Simulation summary

ferroelectric LiNbO3 (R3c), Ca on Nb's site, with the pure elements as reservoirs / HSE06 (remark: a hybrid suits this metal reservoir poorly; not checked against measurements) / midgap formation energy 4.43 eV / stable charge state q at midgap EF -3 e / E_form at the VBM (q = +1) 5.21 eV / E_form at the VBM (q = -3) 12.13 eV
ZrO2 in the tetragonal P42/nmc structure with Al replacing 3.12% of the cations and H replacing 1.56% of the anions, fully relaxed, single Zr31AlO63H SQS / r2SCAN+rVV10 (remark: not checked against measurements) / smallest pseudocubic lattice constant 5.070 angstrom / length of the middle pseudocubic axis 5.070 angstrom / longest pseudocubic axis 5.191 angstrom
Ti on Si's site with added H near the interface of nitrided SiO2 on the polar faces of 4H-SiC, 3.1 Å deep on the 4H-SiC side of interface 1, nitrided SiO2/Si-face 4H-SiC(0001) / TASK (remark: one site in one model; a metastable level in HSE06; its depth differs with its charge; not checked against measurements) / (+1/0) charge transition level above the VBM of 4H-SiC 1.10 eV / (0/-1) charge transition level above the VBM of 4H-SiC 0.87 eV
Si(100)-(2×1)-H phase with all dimers doubly occupied as H–Si–Si–H, band of the C-C stretch of CH bonded to two C (mixed with the bend of CH bonded to two C; 2 modes per cell) at the reacting site after the step Si-H* + Ir(acac)3 → Si-Ir(acac)2* + Hacac, 1.2 nm² surface cell / rev-vdW-DF2 (remark: the product may have lower forms) / d_avg of the bonds involved in the stretching mode 1.407 angstrom
wurtzite ZnO (P63mc), Ag on Zn's site next to Al on Zn's site, in its lowest form at each charge / DD-r2SCAN (remark: not checked against measurements) / relaxation volume in charge state 0 3.8 Å3 / rate of change of formation energy with (001) in-plane biaxial tensile strain at charge 0 -46 meV/% / minimum ∂E_form/∂ε over orientations, uniaxial tension along [100] with lateral relaxation, charge state 0 -24 meV/% / dE_f/dε for uniaxial stress ∥ [100] (ε > 0 in tension, q = 0, max. over orientations) -6 meV/%
the transition state of the gas-phase ligand exchange Ru(Me-amd)2(CO)2 + SiH2I2 → Ru(Me-amd)I(CO)2 + SiH2IN(C(CH3)(NCH3))(CH3), singlet path; Me-amd: N,N'-dimethylacetamidinate / ωB97X-D3(BJ) / forming Si–N bond length 1.77 angstrom / Mayer bond order between the bond-forming Si and N atoms 0.91
bixbyite In2O3, molybdenum on the indium site adjacent to a vacant indium site (Mo_In–Va_In), at In sites with 6 O neighbors (average 2.18 Å) and 6 O neighbors (average 2.19 Å), spin moment 1 μB in the +1 charge state and 0 μB in the 0 charge state / HSE06 (remark: one charge is never the lowest (negative U); the carrier changes its orbital on the way; such barriers missed their lab check, and real ones can be far lower) / electron capture barrier Eb (classical, CCD, initial charge state q = +1) 0.04 eV / Marcus activation energy for electron capture by the defect in charge state +1 0.06 eV
wurtzite GaN (P63mc), Mg on Ga's site next to a vacancy of N, net spin 1 μB at charge +1 and 0 μB at charge 0 / r2SCAN (remark: one charge is never the lowest (negative U); such values missed their lab check) / effective phonon frequency ħΩ for charge state +1 in the +1/0 configuration coordinate diagram 20 meV / Franck–Condon energy EFC in final charge state 0, from the ground-state geometry of initial charge state +1 0.88 eV / S (q = 0, from the q = +1 geometry) 32 / effective phonon frequency ħΩ for charge state 0 in the +1/0 configuration coordinate diagram 24 meV / full width at half maximum of the emission band at 0 K for electron capture at charge +1 0.41 eV
bare θ-TaN(0001), ending in Ta, Cl atom (in ClMo; bonded to Mo, and to 3 Ta of the surface) of reacted MoO2Cl2 (split into ClMo (on Ta), 2 × O (on Ta) and Cl (on Ta)), adsorbed at an areal density of 1.12/nm² / PBEsol ΔSCF on r2SCAN+rVV10 geometries (remark: its lab check passed, but had no case like this; the surface is metastable, as it has a lower form; other products may be lower) / Cl 2p3/2 core-level binding energy (CLBE, Fermi-level reference, aligned to one measured peak) 200.63 eV
Ge(110) with one F on each top Ge atom, etch step Cl2(g) → Cl (on its neighbour Ge) + Cl (on the site's own Ge), with the surface's Ge-Ge (the named bond) parted (the first reaction of Cl2 near the Ge-Ge chain bond of (*Ge)(*GeF)GeF2; once the site has reacted with 1 F2), 1.36 nm² supercell / r2SCAN+rVV10 / zero-point energy correction to the activation barrier, relative to the adsorbed state -0.01 eV / zero-point correction to the apparent activation barrier, measured from the separated reactants 0.01 eV / ΔZPE of adsorption before reaction 0.02 eV / difference in zero-point vibrational energy between the product and the separated reactants 0.04 eV
amorphous In-Ga-Zn oxide (In:Ga:Zn = 2:1:1), O atom (bonded to 3 In; 3.77 Å from the defect) at an O vacancy (charge +2; the missing O was bonded to 3 In and 1 Ga; nearest metals In at 2.2 Å, In at 2.3 Å, Ga at 2.4 Å, In at 2.5 Å and In at 3.3 Å) / r2SCAN (remark: such values missed their lab check; a learned potential made the glass; the sign means little, as η is near 1) / ¹⁷O quadrupole coupling constant (C_Q) 3.38 MHz / quadrupole asymmetry parameter η 0.90
gaseous GeH(OMe)2, name: hydridodimethoxogermanium / G0W0@ωB97X-D3(BJ)//ωB97X-D3(BJ) (remark: not checked against measurements) / electron binding energy of occupied level 13, numbered downward from the highest with degenerate levels taken together 16.0 eV / electron binding energy of occupied level 14, numbered downward from the highest with degenerate levels taken together 16.1 eV / electron binding energy of occupied level 15, numbered downward from the highest with degenerate levels taken together 17.9 eV / electron binding energy of occupied level 16, numbered downward from the highest with degenerate levels taken together 18.2 eV / electron binding energy of occupied level 17, numbered downward from the highest with degenerate levels taken together 22.3 eV / electron binding energy of occupied level 18, numbered downward from the highest with degenerate levels taken together 30.5 eV
gaseous Mo(CO)3(PF3), name: tricarbonyl(trifluorophosphine)molybdenum / binary-encounter-Bethe (BEB) theory on G0W0 levels//ωB97X-D3(BJ) (remark: not checked against measurements) / peak electron-impact total ionization cross section (TICS) 21.2 Å² / electron energy at the ionization cross section maximum 90 eV
bare TiO2 rutile (110) surface, surface Ti atom (bonded to 5 O, and to Cl of the adsorbate; 1.3 Å below the adsorbate-free surface's top heavy atom; one of 3 alike) beside the adsorbed product of the step TiCl4 → TiCl3* + Cl*, adsorbed at an areal density of 0.87/nm² / r2SCAN on r2SCAN+rVV10 geometries (remark: the product may have lower forms) / atoms-in-molecules (AIM) charge on Ti in the ground state 2.30 e / range (max − min) of Ti 2p3/2 shifts over like atoms in the initial-state approximation 0.11 eV
monoclinic HfO2(001) hydroxylated to 7.6 bridged OH groups/nm², surface Hf atom (bonded to 6 O, and to F of the adsorbate; 1.2 Å below the adsorbate-free surface's top heavy atom) beside intact adsorbed SiF4, adsorbed at an areal density of 0.95/nm² / r2SCAN on r2SCAN+rVV10 geometries / atoms-in-molecules (AIM) charge on Hf in the ground state 2.68 e / final-state partial charge on Hf from Bader analysis, including the charge of the core hole 2.84 e
zircon-type HfSiO4, titanium on the hafnium site adjacent to a vacant oxygen site (Ti_Hf–Va_O), charge +1, spin 1/2, about Cs symmetry, nucleus: O with 1 Si at 1.62 Å, 1 Ti at 2.07 Å and 1 Hf at 2.29 Å, 2.07 Å from the atom with the most spin, mean of 2 alike / PBEsol on HSE06 geometries (remark: the sign means little, as η is near 1) / ¹⁷O quadrupolar coupling constant CQ -2.86 MHz
amorphous In-Ga-Zn oxide (In:Ga:Zn = 5:1:6), O atom (bonded to 2 In, 1 Ga and 1 Zn; 3.37 Å from the defect) at an O vacancy with one H 2.6 Å away (charge -1; as H on metal; the missing O was bonded to 2 In and 2 Zn; the metals nearest to the vacant site are In at 1.6 Å, In at 1.9 Å, Zn at 2.6 Å, Zn at 2.7 Å and Zn at 2.9 Å) / r2SCAN (remark: not checked against measurements; a learned potential made the glass; it may ionize in a larger cell; metals trap two of the electrons, and in HSE06 such forms are almost never as stable as charge +1; without the cell's charged background, about 0.2 eV higher per unit of positive charge; with the core hole its sign may differ) / initial-state O 1s core-level shift (CLS) from the mean O binding energy in the defect-free film -0.25 eV / initial-state ΔBE(O 1s) vs. the same atom without the defect -0.36 eV
amorphous In-Zn-O with In:Zn = 5:1, In atom (bonded to 6 O at 2.12 to 2.31 Å), sample 4, generated by quenching, no defect introduced / HSE06 on r2SCAN geometries (remark: such values missed their lab check, which had only other elements; a learned potential made the glass) / C_Q(¹¹⁵In) 96 MHz
β-Ga2O3 (C2/m), C on O's site next to Hf on Ga's site, charge -1, on the Ga site with 6 O at 1.94 to 2.08 Å and the O site with 4 Ga at 1.87 to 2.08 Å, atom: C with 3 Ga at 1.86 to 1.97 Å and 1 Hf at 2.10 Å, part of the defect / r2SCAN ΔSCF (remark: such values missed their lab check; less sure, as charge may have moved towards the hole) / C 1s core-level shift with respect to the carbon interstitial in the +4 charge state -11.76 eV / core-hole screening contribution to the C 1s binding-energy shift with respect to the carbon interstitial with charge +4 -1.18 eV
4H-SiC (P63mc), Pd on Si's site, 4H polytype, charge -2, spin 1, on the hexagonal site of Si, about C3v symmetry, nucleus: Pd with 4 C at 2.09 to 2.14 Å, part of the defect and with the most spin / PBEsol on HSE06 geometries (remark: transition-metal guests' couplings missed their lab check; the ground state is unsure; the orbital term is left out, and may be large) / ¹⁰⁵Pd axial hyperfine constant b (with A∥ = a + 2b) 14.3 MHz
the reaction Ru(CH2CHCH2)2(cod)* → Ru(CH2CHCH2)2* + cod* on Ru(0001) precovered with 7.5 O per nm², 1.59 nm² cell, cod: 1,5-cyclooctadiene / RPBE//rev-vdW-DF2 / saddle-point energy with respect to the gaseous reactant 2.21 eV
substitutional C on an Si site at the coincidence interface between tetragonal MoSi2(110) and Si-terminated cubic 3C-SiC(111), 1 solute per 0.71 nm², 4:9 surface unit cell match, twist angle 0.1°, SiC strain -2% and -2.3% / r2SCAN (remark: this method missed its lab check; an idealized interface, with no sites tried inside the SiC; a lower, rearranged form isn't counted; includes a transfer of charge that parted faces wouldn't have) / Rice-Wang change in work of separation per solute atom, solute on the SiC fracture surface (negative if embrittling) -0.45 eV / areal change in work of separation caused by the solute (negative if embrittling), solute on the SiC fracture surface -0.10 J m⁻²
clean Al(111), O atom (in C6MoO5; bonded to C; one of 5 alike) of reacted Mo(CO)6 (split into C6MoO5 (on Al) and O (on Al)), adsorbed at an areal density of 0.91/nm² / PBEsol ΔSCF on r2SCAN+rVV10 geometries (remark: not checked against measurements; other products may be lower) / O 1s XPS chemical shift (work function of the adsorbate-free surface added) from O bound to C in gas-phase molybdenum hexacarbonyl -2.90 eV
vanadium nitride (VN) (No. 225), tensile loading in the [110] direction, uniaxial stress state / r2SCAN (remark: in r2SCAN the structure is unstable, or nearly so, even before it's strained) / lateral strain ε_lat normal to the plane containing the load axis and [001] at 45% longitudinal tensile strain -6.3 % / lateral strain ε_lat normal to the plane containing the load axis and [001] at 47.5% longitudinal tensile strain -6.1 %